Computed values

We ran DFT-PBE on TiZr2TaSi4 (Pmm2) (+0.8% uniaxial strain along [010]) and found that its unit cell dimension a is 3.740 Å, its unit-cell edge length b is 7.663 Å, its lattice constant c is 4.660 Å, its density is 6.510 g/cm3, its average nearest-neighbour interatomic distance is 2.642 Å and its shortest Si nearest-neighbour distance is 2.593 Å.

We ran revTPSS on ordered Sn0.125Si0.875C (R3m) (+3.6% shear strain between [0001] and [1-100]) (remark: doubtful) and found that its conduction-band effective mass is 0.54 m_e.

We ran PBE0 on Ti2N2O (Cmc21) (-3% biaxial strain in the (100) plane, other dimensions held) and found that its calculated direct gap Eg,dir is 4.197 eV.

We ran DFT-PBEsol on Ge3P4 (Fd-3m) and found that its density is 4.228 g/cm3, its average nearest-neighbour interatomic distance is 2.402 Å, its unit cell dimension a is 10.24 Å and its mean bond length between the P site and its 4 nearest neighbours is 2.448 Å.